First-principles data

TiMnO₃-II | r²SCAN+U | ideal shear strength of the (001) planes along a: 7.28 GPa | shear strain at the peak stress: 22 %
MnMg₃Te₄ (space group I4̄2m), plane: (0 0 1), along: 1 0 0 | r²SCAN | ideal shear strength of the (001) planes along a: 4.73 GPa | shear strain at the peak stress: 25 %